Within HSE06-D3(BJ)//r2SCAN+rVV10, the reaction SiH3* → SiH3(g) (desorption of a radical) at a surface C atom at a step's edge on stepped (0001) surface of 4H-SiC (bilayer step height), all other surface sites capped by H (H* on an C next to the site, 2.62 nm² cell) (remark: not checked against measurements) is found to have a ΔE<sub>des</sub> of 3.67 eV.
The reaction H* → H(g) (desorption of a radical) at a surface As atom on otherwise clean GaAs(001)-c(4×4)β (a neighbouring As bears nothing, the dimer is the middle one of its block, 1.28 nm² cell) was studied in r2SCAN+rVV10 (remark: not checked against measurements; includes a rearrangement of the surface; the surface rearranged as it relaxed), where its ΔE<sub>des</sub> equals 1.74 eV.